Calculated properties

According to mBEEF, PtBrCl<sub>2</sub> (space group C2/c) (remark: doubtful: it includes the strain energy of another functional's geometry) has a formation enthalpy of -0.46 eV per atom.
According to r²SCAN, a neutral H interstitial in YTi2Rh2 (space group I4/mmm) (25-atom cell, from the pure elements) has a formation energy of -0.17 eV.
At the r²SCAN level, the (001) surface plane of RuMgO<sub>4</sub> (space group P2<sub>1</sub>/c) (7.5 Å film) shows a DOS near E<sub>F</sub> (about ±0.2 eV) of 0.799 states/eV per atom.
According to HSE06, ReK<sub>3</sub>C<sub>4</sub>N<sub>4</sub>O<sub>2</sub> (space group P-1) has a calculated widest band gap in the vicinity of the Fermi level of 4.040 eV and a calculated E<sub>gap</sub> (HOMO-LUMO) of 4.040 eV.
At the r²SCAN level, MoLuRa<sub>2</sub>O<sub>6</sub> (space group Fm-3m) shows a V/N of 14.8 Å3/atom.
According to PET-OMat-S (machine-learned potential), W on the Hf site in CoHfSi (space group Pnma) (1 in 8) has a ΔE<sub>sub</sub> of 1.32 eV.
According to PBEsol, the (010) surface plane of Mn<sub>2</sub>Ca<sub>2</sub>P<sub>2</sub>N (space group C2/m) (9.2 Å film) has a net magnetic moment μ of 0.17 μB/atom.
At the HSE06 level, the (010) surface plane of Ca<sub>2</sub>N<sub>2</sub>S (space group C2/c) (3.9 Å film) shows a conduction band minimum below the vacuum level of 2.25 eV.
According to PBEsol, the (100) surface plane of IrMgGe (space group P4/nmm) (8.2 Å film) has a surface energy σ of 1.41 J/m².
At the r2SCAN+rVV10 level, ZrCuGa (space group Pnma) shows a DOS near E<sub>F</sub> (about ±0.4 eV) of 0.641 states/eV per atom.
According to r2SCAN+rVV10, a neutral W interstitial in W2SSe3 (space group Imm2) (24-atom cell) has a calculated E<sub>gap</sub> (HOMO-LUMO) of 0.000 eV.
At the PET-MAD-S 1.6 (machine-learned potential) level, In<sub>4</sub>AgRh<sub>5</sub> (space group P4/mmm) shows a V/N of 16.3 Å3/atom.
According to MGGAC, a film, in (110) orientation, of CoIr<sub>2</sub> (about 9 Å thick ({100} on the underlying cubic axes), with Rh for the outermost Co) (remark: doubtful) has a WF of 5.36 eV.
At the HSE06 level, WHf<sub>5</sub> (space group Cmmm) shows a formation enthalpy of 0.12 eV per atom.
At the AM05 level, Ta6FeAlGa (space group P-6) (remark: doubtful: it includes the strain energy of another functional's geometry) shows an energy of mixing ΔE<sub>mix</sub> (reference states: Ta<sub>6</sub>FeAl<sub>2</sub> and Ta<sub>6</sub>FeGa<sub>2</sub>, both in space group P-62m) of 0.309 meV per atom.
At the mBEEF level, FeRuZrSc (space group F-43m) (remark: doubtful: it includes the strain energy of another functional's geometry) shows a formation enthalpy of -0.42 eV per atom.
At the r²SCAN level, CuPtMn<sub>2</sub> (space group F222) (remark: not the ground state) shows an incompressibility of 141 GPa.
According to WC, the (10-10) surface plane of SnPb<sub>5</sub>S<sub>4</sub>Se<sub>2</sub> (space group P-3m1) (10.9 Å film) has a valence band maximum below the vacuum level of 4.60 eV.
According to r²SCAN, a neutral O vacancy in OsCs<sub>2</sub>O<sub>2</sub>F<sub>4</sub> (space group C2/m) (36-atom cell) has an average displacement of first-nearest-neighbor atoms away from the defect site of 0.210 Å and a maximum host-atom displacement of 0.331 Å.
At the r²SCAN level, a neutral Xe interstitial in Sr2AuGa4Ge3 (space group P-4m2) (40-atom cell) shows a maximum host-atom displacement of 1.468 Å.
According to PBEsol, the (110) surface plane of Cr<sub>3</sub>C<sub>2</sub> (space group Cmcm) (8.0 Å film) has a surface energy σ of 3.37 J/m².
According to HSE06, the (100) surface plane of UCs<sub>2</sub>O<sub>4</sub> (space group I4/mmm) (8.7 Å film) has a surface energy σ of 0.43 J/m².
According to HSE06, Ga<sub>3</sub>Mg<sub>6</sub>Ba<sub>2</sub> (space group P31m) has a DOS near E<sub>F</sub> (about ±0.4 eV) of 0.537 states/eV per atom.
At the HSE06+D3 level, a sheet of MgPb2I6 (space group C2/m) (2 layers) shows an average nearest-neighbor distance ⟨d<sub>NN</sub>⟩ of 3.058 Å, a vertical height h between the lowest and highest atoms of 11.11 Å and a mean interlayer distance of 7.237 Å.